MoPt4 (space group I4/m)
functional: MEAM (force field)
elastic modulus C44: 86.85 GPa
ν_H: 0.386
polycrystalline longitudinal sound velocity: 4.291 km s⁻¹
polycrystalline transverse sound velocity: 1.847 km s⁻¹
Debye temperature derived from elastic moduli: 252.4 K

ceria (CeO2) (space group Fm-3m), under biaxial strain of +1% in the (001) plane
functional: LAK
E_strain: 2.774 meV/atom
average in-plane stress (tensile positive): 3.813 GPa

V2Ni (space group Fmmm), +2% equibiaxial strain in (010), other strain components zero
functional: HSE06
density of electronic states g(E) within roughly 0.2 eV on either side of the Fermi level: 0.724 states/eV per atom
Fermi-surface average of v_F: 4.320 10⁵ m/s
E_strain: 14.22 meV/atom
average in-plane stress (tensile positive): 8.992 GPa

FrLiHgS2 (space group I-4m2)
functional: PET-MAD-S 1.6+D3(BJ) (machine-learned potential)
bulk elastic modulus: 28 GPa